Computed values

HSE06 ΔSCF on r2SCAN geometries gives a Zn atom (neighbours O at 1.93, 1.94, 1.97 and 2.09 Å; nearest metal Zn at 2.97 Å; 2.36 Å from the defect) at interstitial H (charge +1; as a hydroxyl; nearest metals Zn at 2.4 Å, Zn at 2.6 Å, Zn at 2.6 Å, Zn at 2.8 Å and Zn at 2.9 Å) in a-InZnO (In:Zn = 1:5) (remark: not checked against measurements; a learned potential made the glass; includes a lasting rearrangement of the glass; without the cell's charged background, about 0.2 eV higher per unit of positive charge) a ΔE_B(Zn 2p) with respect to the pristine-film Zn average of 0.08 eV.
r2SCAN ΔSCF gives a Zn atom (neighbours O at 1.94, 1.94, 1.99 and 2.12 Å; nearest metal Ga at 3.03 Å) in amorphous oxide with a metal composition of In:Ga:Zn = 3:2:1 (no defects, quench #3) (remark: not checked against measurements; a learned potential made the glass) a ΔE_B(Zn 2p) with respect to the pristine-film Zn average of 0.19 eV.
r2SCAN ΔSCF predicts that a Zn atom (neighbours O at 1.96, 1.98 and 2.03 Å; H at 1.73 Å; nearest metal Ga at 2.75 Å; 1.73 Å from the defect) at interstitial H (charge -1; as H on metal; nearest metals Zn at 1.7 Å, In at 2.0 Å, In at 2.8 Å, Zn at 3.1 Å and Ga at 3.4 Å) in amorphous oxide with a metal composition of In:Ga:Zn = 1:1:2 (remark: not checked against measurements; a learned potential made the glass; usually not the lowest form at this charge; without the cell's charged background, about 0.2 eV higher per unit of positive charge) has a ΔE_B(Zn 2p) with respect to the pristine-film Zn average of -0.05 eV.
HSE06 ΔSCF on r2SCAN geometries predicts that a random atom in amorphous In-Ga-Zn oxide (In:Ga:Zn = 1:1:4) (defect-free) (remark: not checked against measurements; a learned potential made the glass) has a Zn 2p core-level binding energy shift relative to the Zn average in the defect-free film (minimum over 12 sites) of -0.58 eV, a highest Zn 2p core-level shift among 12 sites, relative to the mean Zn 2p binding energy of the defect-free film of 0.42 eV, an intersite spread in the chemical shift of the Zn 2p photoelectron binding energy (1σ, 12 sites) of 0.26 eV, an average Zn 2p chemical shift for zinc bonded to 4 O (9 sites, relative to the mean zinc binding energy in the defect-free film) of 0.01 eV and an average Zn 2p chemical shift for zinc bonded to 5 O (3 sites, relative to the mean zinc binding energy in the defect-free film) of -0.03 eV.
r2SCAN ΔSCF predicts that a Zn atom (neighbours O at 1.90, 2.00 and 2.05 Å; H at 1.62 Å; nearest metal In at 2.75 Å; 1.62 Å from the defect) at an O vacancy holding one H (charge -1; as H on metal; the missing O was bonded to 3 In and 1 Zn; nearest metals In at 2.0 Å, In at 2.0 Å, Zn at 2.3 Å, In at 2.5 Å and In at 3.7 Å) in amorphous In-Ga-Zn oxide (In:Ga:Zn = 5:1:3) (remark: not checked against measurements; a learned potential made the glass; it may ionize in a larger cell; metals trap two of the electrons, and in HSE06 such forms are almost never as stable as charge +1; without the cell's charged background, about 0.2 eV higher per unit of positive charge) has a ΔE_B(Zn 2p) with respect to the pristine-film Zn average of -0.50 eV.
HSE06 ΔSCF on r2SCAN geometries predicts that a sulfur monovacancy in zinc-blende ZnS (F4̄3m, #216) (charge +2, atom: Zn with 3 S at 2.25 Å, 2.9 Å from the defect) (remark: such values missed their lab check, which had only other elements) has a Zn 2p core-electron binding energy shift (ΔCEBE) relative to the pristine lattice of 1.42 eV.
LAK ΔSCF on r2SCAN geometries gives the metal atom (of those within 4 Å) whose 1s level changes most at interstitial H (charge +1) in amorphous oxide with a metal composition of In:Ga:Zn = 1:3:6 (remark: not checked against measurements; a learned potential made the glass; without the cell's charged background, about 0.2 eV higher per unit of positive charge; some sites aren't minima in HSE06; some sites include a lasting rearrangement of the glass) a mean Zn 2p core-level binding-energy shift over 22 Zn sites (relative to the Zn mean in the defect-free film) of 0.31 eV, a Zn 2p XPS binding-energy shift from the element's average in the defect-free film (lowest of 22 sites occupied by Zn) of -0.33 eV, a Zn 2p core-level binding energy shift relative to the Zn average in the defect-free film (maximum over 22 sites where the atom is Zn) of 1.15 eV, an average Zn 2p chemical shift for zinc bonded to 3 O (4 sites, relative to the mean zinc binding energy in the defect-free film) of 0.66 eV, an average Zn 2p chemical shift for zinc bonded to 4 O (15 sites, relative to the mean zinc binding energy in the defect-free film) of 0.28 eV and an average Zn 2p chemical shift for zinc bonded to 5 O (3 sites, relative to the mean zinc binding energy in the defect-free film) of 0.00 eV.
r2SCAN ΔSCF gives a Zn atom (neighbours O at 1.92, 1.99 and 2.00 Å; H at 1.78 Å; nearest metal In at 2.90 Å; 1.78 Å from the defect) at interstitial H (charge -1; as H on metal; nearest metals Zn at 1.8 Å, In at 1.9 Å, Ga at 2.9 Å, Zn at 2.9 Å and In at 3.1 Å) in amorphous oxide with a metal composition of In:Ga:Zn = 1:4:1 (remark: not checked against measurements; a learned potential made the glass; usually not the lowest form at this charge; without the cell's charged background, about 0.2 eV higher per unit of positive charge) a ΔE_B(Zn 2p) with respect to the pristine-film Zn average of 0.03 eV.
LAK ΔSCF on r2SCAN geometries predicts that a Zn atom (neighbours O at 1.88, 1.93 and 2.03 Å; H at 1.66 Å; nearest metal Zn at 2.66 Å; 1.66 Å from the defect) at interstitial H (charge -1; as H on metal; nearest metals Zn at 1.7 Å, Zn at 1.8 Å, Zn at 1.9 Å, Ga at 3.5 Å and In at 3.5 Å) in amorphous In-Ga-Zn oxide (In:Ga:Zn = 2:1:3) (remark: not checked against measurements; a learned potential made the glass; usually not the lowest form at this charge; includes a lasting rearrangement of the glass; without the cell's charged background, about 0.2 eV higher per unit of positive charge) has a ΔE_B(Zn 2p) with respect to the pristine-film Zn average of -0.39 eV.
HSE06 ΔSCF on r2SCAN geometries predicts that a Zn atom (neighbours O at 1.92, 1.96 and 1.97 Å; H at 1.64 Å; nearest metal Zn at 2.71 Å; 1.64 Å from the defect) at interstitial H (charge -1; as H on metal; nearest metals Zn at 1.6 Å, In at 1.9 Å, Zn at 2.2 Å, In at 3.2 Å and In at 3.2 Å) in a-InZnO (In:Zn = 1:1) (remark: not checked against measurements; a learned potential made the glass; usually not the lowest form at this charge; without the cell's charged background, about 0.2 eV higher per unit of positive charge) has a ΔE_B(Zn 2p) with respect to the pristine-film Zn average of 0.06 eV.
HSE06 ΔSCF on r2SCAN geometries gives lanthanum incorporated on the aluminum sublattice complexed with zinc incorporated on the aluminum sublattice in alpha-Al₂O₃ (R3̄c, #167) (charge -1, atom: Zn with 6 O at 1.91 to 2.27 Å, part of the defect) (remark: such values missed their lab check, which had only other elements) a Zn 2p core-level shift with respect to Zn_Al in the -1 charge state of 0.13 eV.
r2SCAN ΔSCF gives a Zn atom (with a share of the trapped electrons; neighbours O at 1.94, 1.97 and 2.12 Å; nearest metal Ga at 2.47 Å; 1.73 Å from the defect) at an O vacancy holding one H (charge -1; as H on metal; the missing O was bonded to 1 In, 1 Ga and 1 Zn; nearest metals Ga at 1.5 Å, Zn at 1.7 Å, In at 2.3 Å, Zn at 3.0 Å and Zn at 3.3 Å) in a-InGaZnO₄ at a low density of 5.24 g/cm³ (remark: not checked against measurements; a learned potential made the glass; it may ionize in a larger cell; metals trap two of the electrons, and in HSE06 such forms are almost never as stable as charge +1; without the cell's charged background, about 0.2 eV higher per unit of positive charge) a ΔE_B(Zn 2p) with respect to the pristine-film Zn average of -0.54 eV.